- wurtzite GaN (space group P63mc), Be on Ga's site next to Mn on Ga's site, charge +1, spin 1, about Cs symmetry, nucleus: Ga with 4 N at 1.93 to 2.03 Å, 3.22 Å from the atom with the most spin, mean of 2 alike: PBEsol on HSE06 geometries (remark: the isotropic part lacks core polarization) isotropic ⁶⁹Ga hyperfine coupling a 21.8 MHz, axial ⁶⁹Ga hyperfine coupling b (A∥ = a + 2b) 1.80 MHz
- monoclinic Ga2O3, Mg_{Ga}-C_{O} pair, charge +2, spin 1/2, on the O site with 3 Ga at a mean 1.91 Å and the Ga site with 6 O at a mean 2.00 Å, about C1 symmetry, nucleus: Ga with 4 O at 1.79 to 1.95 Å, 2.59 Å from the atom with the most spin: HSE (remark: the isotropic part lacks core polarization) isotropic ⁶⁹Ga hyperfine coupling a 99.8 MHz, axial ⁶⁹Ga hyperfine coupling b (A∥ = a + 2b) 6.16 MHz